perovskite SrHfO₃:La,Na (1 La_Sr + 1 Na_Sr per 8 f.u.) (unstressed, most stable arrangement identified, Pm space group, pseudo-cubic notation with a ≤ b ≤ c) was studied in PBEsol on r2SCAN+rVV10 geometries (remark: not checked against measurements), where its a-axis Born effective charge averaged over the Sr atoms equals 2.48 e, its average Sr Born charge Z* parallel to b equals 2.55 e, its mean Born effective charge Z*cc of Sr equals 2.48 e, its a-axis Born effective charge averaged over the La atoms equals 3.94 e, its average La Born charge Z* parallel to b equals 3.82 e and its mean Born effective charge Z*cc of La equals 4.32 e.